According to DFT (r2SCAN), the Σ41 (540)[001] symmetric tilt grain boundary in diamond-cubic Si (remark: may depend on the cell's size) has a shortest distance between two silicon atoms of 2.28 Å.